Calculated properties

Cs$_{2}$NaTiBr$_{6}$(110) slab (space group No. 225), 15.4 Å film; DFT (LDA); vacuum work function: 4.09 eV
TaRu$_{3}$Al$_{2}$(110) slab (space group No. 123), 6.5 Å film; DFT-r2SCAN; vacuum work function: 4.76 eV
Mg$_{3}$Y$_{3}$Au$_{2}$Cu(10$\bar{1}$0) slab (space group No. 189), 19.6 Å film; DFT-r2SCAN; vacuum work function: 3.24 eV
Hf5VRu4 (space group P4/mmm), (110) surface, 4.5 Å film; DFT-HSE06 (remark: not the ground state; doubtful); vacuum work function: 3.92 eV
Mg2ZrTi, (110) film, about 8 Å thick, with Zn for the outermost Mg; DFT-r2SCAN; vacuum work function: 3.62 eV
BaRh$_{2}$In(11$\bar{2}$0) slab (space group No. 166), 11.5 Å film; BEEF-vdW; vacuum work function: 3.50 eV
Cu$_{4}$GaTe$_{5}$(11$\bar{2}$0) slab (space group No. 160), 4.2 Å film; MVS; vacuum work function: 5.57 eV
Ag$_{3}$CuAl$_{2}$, (110) slab, about 9 Å thick (on the ordered crystal's own axes); DFT-r2SCAN; vacuum work function: 4.48 eV
Ir$_{2}$RhAl$_{8}$, (001) slab, about 11 Å thick (on the ordered crystal's own axes), with Ga for the outermost Al; DFT-r2SCAN; vacuum work function: 4.56 eV
AuAg$_{4}$Sn(010) slab (space group No. 38), 9.2 Å film; DFT-r2SCAN; vacuum work function: 4.40 eV
VSn (space group I4/mmm), (001) surface, 14.8 Å film; DFT-PBEsol; vacuum work function: 4.40 eV
Cr2GaC (space group R3m), (11-20) surface, 8.5 Å film; DFT-PBEsol; vacuum work function: 4.22 eV
TiMnRuSn (space group F-43m), (110) surface, 8.7 Å film; DFT-r2SCAN (remark: doubtful); vacuum work function: 4.33 eV
LaCuIn$_{2}$(100) slab (space group No. 63), 9.0 Å film; DFT-r2SCAN; vacuum work function: 3.54 eV
CeSb(110) slab (space group No. 225), 11.1 Å film; DFT-PBEsol; vacuum work function: 3.33 eV
TiCo$_{2}$Sn(110) slab (space group No. 123), 8.7 Å film; DFT-PBEsol; vacuum work function: 4.39 eV